formula & space group & functional & mean on site force constant (Li) [N/m] & mean on site force constant (Ti) [N/m] & mean on site force constant (F) [N/m] \\
\hline
Li2TiF6 & P42/mnm & DFT (r2SCAN) & 48 & 507 & 133 \\